{"compound": "NbTiSiGe3", "space_group": "C2", "method": "HSE12+SOC", "theoretical band gap E_g [eV]": 0.00}
{"compound": "AuCoCaGe2", "space_group": "F222, no. 22", "method": "DFT-HSE06", "N(E) within ~0.4 eV of E_F [states/eV per atom]": 0.282, "degree of spin polarisation around E_F [%]": -3.25, "highest spin moment of any atom [μB]": 1.999}
{"compound": "Mg2RhAlIn2", "space_group": "C2/m", "method": "DFT-r2SCAN", "crystallographic density D_x [g/cm^3]": 5.785, "average distance from each atom to its closest neighbor [Å]": 2.784, "lattice parameter along the a axis [Å]": 9.127, "cell length b [Å]": 5.877, "c-axis lattice parameter [Å]": 5.262, "conventional-cell β [°]": 123.9}
{"compound": "ordered Mg0.25Hg0.25Zn0.5Te", "space_group": "P3m1, no. 156", "method": "DFT-HSE06", "theoretical band gap E_g [eV]": 1.31}
{"compound": "InPd2F8", "space_group": "C2/m, no. 12", "method": "DFT-r2SCAN", "remark": "doubtful: it includes the strain energy of another functional's geometry", "formation energy per atom [eV per atom]": -1.86}
{"compound": "Ca3Bi2 (calcium bismuthide)", "space_group": "P-3m1, no. 164", "method": "DFT-r2SCAN", "remark": "doubtful: it relaxed to a cell whose proportions differ from the given one's by over 8%", "highest Γ-point phonon frequency of the simulation cell [1/cm]": 183.9}
{"compound": "B2NP", "space_group": "P-4m2, no. 115", "method": "evGW0@r²SCAN", "theoretical E_g^dir [eV]": 2.439}
{"compound": "ordered Sc0.25In0.25Ga0.5N", "space_group": "P3m1, no. 156", "method": "DFT-r2SCAN", "formation energy per atom [eV per atom]": -0.74}
{"compound": "AlYB", "space_group": "Cmcm, no. 63", "method": "PET-OMat-S (machine-learned potential)", "remark": "without LO-TO splitting", "highest Γ-point phonon frequency [1/cm]": 610}
{"compound": "LaLuS2", "space_group": "R-3m", "method": "PBEsol+SOC", "N(E) within ~0.2 eV of E_F [states/eV per atom]": 0.453, "average Fermi velocity [10⁵ m/s]": 6.117}
{"compound": "ordered Ta0.5Nb0.5Al3", "space_group": "P4/mmm, no. 123", "system": "with the lattice vectors of TaNbW6", "method": "HISS", "theoretical band gap E_g [eV]": 0.00}
{"compound": "ZrNa2Rb2S3Se", "space_group": "P1, no. 1", "method": "DFT-PBEsol", "static relative permittivity": 6.2}
{"compound": "HgPd7", "space_group": "Fm-3m, no. 225", "method": "DFT-PBEsol", "min. optical phonon freq. at Γ (imag. as negative) [1/cm]": 83.93}
{"compound": "BiLuO3", "space_group": "R-3, no. 148", "system": "at p = 6 GPa", "method": "optB88-vdW", "theoretical band gap E_g [eV]": 2.00}
{"compound": "Ba2Ag8ZnHg", "space_group": "P-6m2", "method": "DFT-r2SCAN", "incompressibility [GPa]": 61}
{"compound": "TaWCo6", "space_group": "P4/mmm", "method": "EAM (force field)", "cell volume per atom [Å^3/atom]": 12.3}